First-principles data

PBEsol on r2SCAN geometries run on Al₃Sc in Pm3̄m, Cd diffusion by exchange with a vacancy, on Al's site, paired with a vacancy of Al, rich limits set by the pure elements or spontaneous vacancies, ignoring other compounds (remark: the same calculation in r2SCAN missed its lab check; diffusion in real samples may be far faster) finished: activation energy of diffusion with equilibrium vacancies, Al-rich = 2.56 eV, activation energy of diffusion with equilibrium vacancies, Sc-rich = 1.93 eV
RPBE on r2SCAN geometries run on WC in P-6m2, Zn migration by the vacancy mechanism, on W's site, paired with a vacancy of W, rich limits set by the pure elements or spontaneous vacancies, ignoring other compounds (remark: the same calculation in r2SCAN missed its lab check; diffusion in real samples may be far faster) finished: activation energy of diffusion with equilibrium vacancies, W-rich = 8.56 eV, activation energy of diffusion with equilibrium vacancies, C-rich = 8.15 eV
optB86b-vdW on r2SCAN geometries run on V₂N in P3̄1m, Bi diffusion by exchange with a vacancy, on V's site, paired with a vacancy of V, rich limits set by the pure elements or spontaneous vacancies, ignoring other compounds (remark: the same calculation in r2SCAN missed its lab check; diffusion in real samples may be far faster) finished: activation energy of diffusion with equilibrium vacancies, V-rich = 3.47 eV, activation energy of diffusion with equilibrium vacancies, N-rich = 1.82 eV
DFT (r2SCAN) run on RuAl in Pm3̄m, Rh diffusion by exchange with a vacancy, on Al's site, paired with a vacancy of Al, rich limits set by the pure elements or spontaneous vacancies, ignoring other compounds (remark: this method missed its lab check; a lower, disordered structure isn't counted; an upper bound; the vacancy wasn't relaxed in its final electronic state; diffusion in real samples may be far faster) finished: activation energy of diffusion with equilibrium vacancies, Ru-rich = 5.32 eV, activation energy of diffusion with equilibrium vacancies, Al-rich = 6.74 eV
PBEsol on r2SCAN geometries run on ZrC in Fm3̄m, Mg diffusion by exchange with a vacancy, on Zr's site, paired with a vacancy of Zr, rich limits set by the pure elements or spontaneous vacancies, ignoring other compounds (remark: the same calculation in r2SCAN missed its lab check; a lower path may be missing; diffusion in real samples may be far faster) finished: activation energy of diffusion with equilibrium vacancies, Zr-rich = 11.18 eV, activation energy of diffusion with equilibrium vacancies, C-rich = 10.21 eV
PBEsol on r2SCAN geometries run on ScAl in Pm3̄m, K diffusion by exchange with a vacancy, on Al's site, paired with a vacancy of Al, rich limits set by the pure elements or spontaneous vacancies, ignoring other compounds (remark: the same calculation in r2SCAN missed its lab check; the whole cell distorts, so it may depend on the cell's size; diffusion in real samples may be far faster) finished: activation energy of diffusion with equilibrium vacancies, Sc-rich = 2.77 eV, activation energy of diffusion with equilibrium vacancies, Al-rich = 3.70 eV
DFT (r2SCAN) run on MoP in P6̄m2, Cd diffusion by exchange with a vacancy, on P's site, paired with a vacancy of P, rich limits set by the pure elements or spontaneous vacancies, ignoring other compounds (remark: this method missed its lab check; diffusion in real samples may be far faster) finished: activation energy of diffusion with equilibrium vacancies, Mo-rich = 3.58 eV, activation energy of diffusion with equilibrium vacancies, P-rich = 4.99 eV
optB86b-vdW on r2SCAN geometries run on Ta2AlC in P63/mmc, Fe migration by the vacancy mechanism, on Al's site, paired with a vacancy of Al (remark: the same calculation in r2SCAN missed its lab check; diffusion in real samples may be far faster) finished: activation energy for diffusion including the vacancy formation energy relative to bulk aluminum = 3.81 eV
optB86b-vdW on r2SCAN geometries run on HfN in Fm3̄m, Sn diffusion by exchange with a vacancy, on Hf's site, paired with a vacancy of Hf, rich limits set by the pure elements or spontaneous vacancies, ignoring other compounds (remark: the same calculation in r2SCAN missed its lab check; diffusion in real samples may be far faster) finished: activation energy of diffusion with equilibrium vacancies, Hf-rich = 5.45 eV, activation energy of diffusion with equilibrium vacancies, N-rich = 3.79 eV
DFT (r2SCAN) run on TiB₂ in P6/mmm, Mn diffusion by exchange with a vacancy, on Ti's site, paired with a vacancy of Ti, rich limits set by the pure elements or spontaneous vacancies, ignoring other compounds (remark: this method missed its lab check; may not be converged with the cell's size; diffusion in real samples may be far faster) finished: activation energy of diffusion with equilibrium vacancies, Ti-rich = 10.67 eV, activation energy of diffusion with equilibrium vacancies, B-rich = 7.31 eV
RPBE on r2SCAN geometries run on Mo2C in Pbcn, In migration by the vacancy mechanism, on Mo's site, paired with a vacancy of Mo, axes a < c < b, rich limits set by the pure elements or spontaneous vacancies, ignoring other compounds (remark: the same calculation in r2SCAN missed its lab check; diffusion in real samples may be far faster) finished: activation energy of diffusion with equilibrium vacancies, Mo-rich = 4.87 eV, activation energy of diffusion with equilibrium vacancies, C-rich = 4.60 eV
DFT (r2SCAN) run on Mo₃Al in Pm3̄n, Zr diffusion by exchange with a vacancy, on Mo's site, paired with a vacancy of Mo, rich limits set by the pure elements or spontaneous vacancies, ignoring other compounds (remark: this method missed its lab check; an upper bound; diffusion in real samples may be far faster) finished: activation energy of diffusion with equilibrium vacancies, Mo-rich = 6.70 eV, activation energy of diffusion with equilibrium vacancies, Al-rich = 6.36 eV
PBEsol on r2SCAN geometries run on ZrSi₂ in Cmcm, Ir diffusion by exchange with a vacancy, on Zr's site, paired with a vacancy of Zr, axes c < a < b, rich limits set by the pure elements or spontaneous vacancies, ignoring other compounds (remark: the same calculation in r2SCAN missed its lab check; an upper bound; diffusion in real samples may be far faster) finished: activation energy of diffusion with equilibrium vacancies, Zr-rich = 7.29 eV, activation energy of diffusion with equilibrium vacancies, Si-rich = 5.01 eV
DFT (r2SCAN) run on RuTi in Pm3̄m, Mn diffusion by exchange with a vacancy, on Ti's site, paired with a vacancy of Ti, rich limits set by the pure elements or spontaneous vacancies, ignoring other compounds (remark: this method missed its lab check; may not be converged with the cell's size; an upper bound; a lower path may be missing; diffusion in real samples may be far faster) finished: activation energy of diffusion with equilibrium vacancies, Ru-rich = 5.01 eV, activation energy of diffusion with equilibrium vacancies, Ti-rich = 6.71 eV
optB86b-vdW on r2SCAN geometries run on MoN in Pnma, Cr migration by the vacancy mechanism, on Mo's site, paired with a vacancy of Mo, axes b < c < a, rich limits set by the pure elements or spontaneous vacancies, ignoring other compounds (remark: the same calculation in r2SCAN missed its lab check; the perfect host can distort, which makes this less sure; diffusion in real samples may be far faster) finished: activation energy of diffusion with equilibrium vacancies, Mo-rich = 3.54 eV, activation energy of diffusion with equilibrium vacancies, N-rich = 2.46 eV
RPBE on r2SCAN geometries run on Ni3Si in Pm-3m, V migration by the vacancy mechanism, on Ni's site, paired with a vacancy of Ni, rich limits set by the pure elements or spontaneous vacancies, ignoring other compounds (remark: the same calculation in r2SCAN missed its lab check; an upper bound; diffusion in real samples may be far faster) finished: activation energy of diffusion with equilibrium vacancies, Ni-rich = 2.21 eV, activation energy of diffusion with equilibrium vacancies, Si-rich = 1.65 eV
optB86b-vdW on r2SCAN geometries run on Mo3Si in Pm-3n, Cu migration by the vacancy mechanism, on Mo's site, paired with a vacancy of Mo, rich limits set by the pure elements or spontaneous vacancies, ignoring other compounds (remark: the same calculation in r2SCAN missed its lab check; an upper bound; diffusion in real samples may be far faster) finished: activation energy of diffusion with equilibrium vacancies, Mo-rich = 3.75 eV, activation energy of diffusion with equilibrium vacancies, Si-rich = 3.34 eV
optB86b-vdW on r2SCAN geometries run on TaN in P6̄m2, Cd diffusion by exchange with a vacancy, on Ta's site, paired with a vacancy of Ta, rich limits set by the pure elements or spontaneous vacancies, ignoring other compounds (remark: the same calculation in r2SCAN missed its lab check; diffusion in real samples may be far faster) finished: activation energy of diffusion with equilibrium vacancies, Ta-rich = 6.50 eV, activation energy of diffusion with equilibrium vacancies, N-rich = 3.83 eV
RPBE on r2SCAN geometries run on W in Pm3̄n, Re diffusion by exchange with a vacancy, on W's site, paired with a vacancy of W (remark: the same calculation in r2SCAN missed its lab check on differences between solutes) finished: activation energy for diffusion including vacancy formation, thermal equilibrium vacancies = 6.38 eV, activation energy for diffusion with a frozen-in vacancy concentration = 2.91 eV
optB86b-vdW on r2SCAN geometries run on PtAl₂ in Fm3̄m, Co diffusion by exchange with a vacancy, on Al's site, paired with a vacancy of Al, rich limits set by the pure elements or spontaneous vacancies, ignoring other compounds (remark: the same calculation in r2SCAN missed its lab check; diffusion in real samples may be far faster) finished: activation energy of diffusion with equilibrium vacancies, Pt-rich = 2.01 eV, activation energy of diffusion with equilibrium vacancies, Al-rich = 3.34 eV
DFT (r2SCAN) run on VN in P6̄m2, Re diffusion by exchange with a vacancy, on V's site, paired with a vacancy of V, rich limits set by the pure elements or spontaneous vacancies, ignoring other compounds (remark: this method missed its lab check; diffusion in real samples may be far faster) finished: activation energy of diffusion with equilibrium vacancies, V-rich = 7.36 eV, activation energy of diffusion with equilibrium vacancies, N-rich = 4.65 eV
optB86b-vdW on r2SCAN geometries run on Ru₂Al₃ in I4/mmm, La diffusion by exchange with a vacancy, on Al's site, paired with a vacancy of Al, rich limits set by the pure elements or spontaneous vacancies, ignoring other compounds (remark: the same calculation in r2SCAN missed its lab check; diffusion in real samples may be far faster) finished: activation energy of diffusion with equilibrium vacancies, Ru-rich = 2.82 eV, activation energy of diffusion with equilibrium vacancies, Al-rich = 3.93 eV
PBEsol on r2SCAN geometries run on Pd₂Si in P6̄2m, Zn diffusion by exchange with a vacancy, on Pd's site, paired with a vacancy of Pd, rich limits set by the pure elements or spontaneous vacancies, ignoring other compounds (remark: the same calculation in r2SCAN missed its lab check; diffusion in real samples may be far faster) finished: activation energy of diffusion with equilibrium vacancies, Pd-rich = 2.88 eV, activation energy of diffusion with equilibrium vacancies, Si-rich = 1.74 eV
RPBE on r2SCAN geometries run on TiSi2 in Fddd, Sb migration by the vacancy mechanism, on Si's site, paired with a vacancy of Si, axes a < b < c, rich limits set by the pure elements or spontaneous vacancies, ignoring other compounds (remark: the same calculation in r2SCAN missed its lab check; diffusion in real samples may be far faster) finished: activation energy of diffusion with equilibrium vacancies, Ti-rich = 2.01 eV, activation energy of diffusion with equilibrium vacancies, Si-rich = 2.78 eV